| Crystal | Theory | Remark | Nearest-neighbor Ru distance at the saddle point of the minimum-barrier hop [Å] | Height h at the TS of the most favorable hop, above the top atom of the clean surface [Å] | Atoms-in-molecules (AIM) charge at the saddle point of the minimum-barrier hop [e] | Magnitude of the adatom's Hirshfeld spin moment at the transition state of the lowest-barrier hop [μ_B] |
|---|---|---|---|---|---|---|
| a single Ru adatom on Ru(0001) with Ge in a quarter of its top layer | GGA-PBEsol | the added element's arrangement is assumed | 2.28 | 1.51 | -0.08 | 0.00 |